Computed values

ordered CdTe₀.₂₅S₀.₇₅ (R3m)
functional: HSE06 with spin-orbit coupling where it matters, at 300 K
m*_DOS,h (HSE06): 0.73 m_e

S3 Sr1 (P4̄2₁m)
functional: HSE06 with spin-orbit coupling where it matters, at 300 K
m*_DOS,h (HSE06): 4.35 m_e

ordered CdTe₀.₅Se₀.₂₅S₀.₂₅ (I4̄), carriers: holes
functional: HSE06 with spin-orbit coupling where it matters, at 300 K
m*_DOS,h (HSE06): 0.58 m_e

Ba4 O1 P2 (Cmce)
functional: HSE06 with spin-orbit coupling where it matters, at 300 K
m*_DOS,h (HSE06): 1.20 m_e

Al2 As4 Ca3 (C2/c)
functional: HSE06 with spin-orbit coupling where it matters, at 300 K
m*_DOS,h (HSE06): 0.37 m_e

chalcopyrite ZnSiAs2 (I-42d)
functional: HSE06 with spin-orbit coupling where it matters, at 300 K
m*_DOS,h (HSE06): 0.34 m_e

Cd1 P2 (Pna2₁)
functional: HSE06 with spin-orbit coupling where it matters, at 300 K
m*_DOS,h (HSE06): 1.05 m_e

As4 Ca5 P4 (C2/m)
functional: HSE06 with spin-orbit coupling where it matters, at 300 K
m*_DOS,h (HSE06): 1.32 m_e

Ba1 S3 (P4̄2₁m)
functional: HSE06 with spin-orbit coupling where it matters, at 300 K
m*_DOS,h (HSE06): 1.62 m_e